DFT results

freestanding ZrO2 membrane with (-101) faces and 8 cation layers, derived from the monoclinic P21/c polymorph, each surface carrying 4 added H2O per 35 Å² by r2SCAN+rVV10 (remark: not checked against measurements) → mean Bader charge of surface H2O species with no bonded cation neighbors 0.00 e, ⟨dM–H2O⟩ for 1-coordinate surface H2O 2.35 Å, mean QTAIM charge of surface H2O with 1 nearest-neighbour cation 0.01 e
slab model of the orthorhombic Pca21 Hf0.5Zr0.5O2 (001) surface (free-standing, 6 cation layers), polarization along the c axis, alternating Hf/Zr layers, per 26 Å² surface cell: 4 adsorbed H2O per side, 1 H⁺ moved from the positive to the negative side by r2SCAN+rVV10 (remark: not checked against measurements) → mean Bader charge of H2O bound to no cations (at the polarization's negative face) 0.00 e, mean metal–H2O distance for H2O bonded to 1 metal atom at the negative polar face 2.27 Å, mean q_Bader of H2O bound to 1 cation (P− surface) -0.03 e